Calculated properties

Crystal & Symmetry & System & Theory & Remark & Result \\
\hline
Co7Ir & #225 & - & r2SCAN & - & largest atomic moment 2.02 μB; magnetisation 1.80 T; size of the spin polarisation at Fermi level 50 %; lead of parallel spins over the best other order 138 meV per magnetic atom \\
AgBI4 & #82 & - & r2SCANh & - & calculated band gap 3.8 eV \\
MnTiN2 & #33 & - & r2SCAN & - & shear modulus 51 GPa; Young's modulus 136 GPa \\
Na2ZnH2O & #36 & - & GW (G0W0 from HSE06) & - & calculated band gap 5.8 eV \\
Sc2ZrTaN5 & #36 & - & r2SCAN & - & net magnetic moment 0.0 μB/atom \\
Fe3TaSe5 & #25 & - & r2SCAN+rVV10 & - & volume 18 Å³/atom \\
Zr7N8 & #63 & (130) surface plane & r2SCAN & - & surface energy 1.7 J/m2 \\
MgGeO2(OH)2 & #6 & - & HSE06+D3 & - & calculated band gap 5.6 eV \\
Ti2Ni3Bi3 & Fdd2 & - & r2SCAN+rVV10 & - & density 9.37 g/cm³; energy above competing phases 60 meV/atom; cohesive energy 4.28 eV/atom; states at Fermi level 0.46 per eV per atom \\
ScZnGe2 & #129 & non-spin-polarized & r2SCAN & - & volume 17 Å³/atom \\
VPO5 & #59 & non-spin-polarized & r2SCAN & - & calculated least direct gap 1.91 eV \\
BaMo3O10 & #14 & (100) surface plane & r2SCAN & - & ionization energy 7.6 eV \\
Y2Cr2S5 & #13 & - & r2SCAN+rVV10 & - & density 3.85 g/cm³; energy above competing phases 49 meV/atom; cohesive energy 5.21 eV/atom \\
TaRh & #123 & - & r2SCAN & - & density 15.10 g/cm³; energy above competing phases 23 meV/atom; cohesive energy 7.20 eV/atom; states at Fermi level 0.71 per eV per atom \\
CdGe2VO6 & R3 & - & r2SCAN+U & the magnetic order is undecided & net magnetic moment 0.0 μB/atom \\
Co3Rh & #225 & - & r2SCAN & - & bulk modulus 208 GPa \\